| Formula | Case | Method | Remark | Initial-state O 1s binding-energy shift (relative to its element's mean in the defect-free film) [eV] | Initial-state O 1s binding-energy shift (relative to the same atom without the defect) [eV] |
|---|---|---|---|---|---|
| amorphous multicomponent oxide with In, Ga and Zn cations in a mole ratio of 2:3:1 | O atom (neighbours Ga at 1.86 Å (which has 4 O), Ga at 2.09 Å (6 O), In at 2.22 Å (5 O), In at 2.33 Å (5 O); 3.44 Å from the defect) at an O vacancy holding one H (charge -1; as H on metal; the missing O was bonded to 2 In and 2 Ga; nearest metals Ga at 1.8 Å, In at 2.4 Å, Ga at 2.5 Å, In at 3.1 Å and In at 3.3 Å) | r2SCAN meta-GGA | not checked against measurements; a learned potential made the glass; it may ionize in a larger cell; metals trap two of the electrons, and in HSE06 such forms are almost never as stable as charge +1; without the cell's charged background, about 0.2 eV higher per unit of positive charge; with the core hole its sign may differ | 0.30 | 0.68 |
| amorphous InGaZnO₄ generated with a cooling rate of 3 K/ps | O atom (bonded to 2 Ga and 2 Zn; 2.75 Å from the defect) at an O vacancy (charge +2; the missing O was bonded to 1 Ga and 2 Zn; nearest metals Zn at 2.1 Å, Ga at 2.1 Å, Zn at 2.9 Å, In at 2.9 Å and Ga at 3.1 Å) | r2SCAN meta-GGA | not checked against measurements; a learned potential made the glass; includes a lasting rearrangement of the glass; without the cell's charged background, about 0.2 eV higher per unit of positive charge; with the core hole its sign may differ | 0.19 | 0.04 |
| amorphous InGaO_x (In/Ga = 1/2) | O atom (bonded to 1 In and 2 Ga; 3.20 Å from the defect) at an O vacancy with one H 3.4 Å away (charge +1; as H on metal; the missing O was bonded to 1 In and 3 Ga; the metals nearest to the vacant site are Ga at 1.8 Å, Ga at 2.0 Å, Ga at 2.2 Å, In at 2.7 Å and Ga at 3.3 Å) | r2SCAN meta-GGA | not checked against measurements; a learned potential made the glass; without the cell's charged background, about 0.2 eV higher per unit of positive charge; with the core hole its sign may differ | 0.32 | -0.06 |
| amorphous multicomponent oxide with In, Ga and Zn cations in a mole ratio of 4:1:1 | O atom (bonded to 2 In and 1 Ga; 3.51 Å from the defect) at interstitial H (charge +1; as a hydroxyl; nearest metals Zn at 2.4 Å, Ga at 2.5 Å, In at 2.6 Å, In at 2.8 Å and In at 2.9 Å) | r2SCAN meta-GGA | not checked against measurements; a learned potential made the glass; without the cell's charged background, about 0.2 eV higher per unit of positive charge; with the core hole its sign may differ | 0.39 | 0.23 |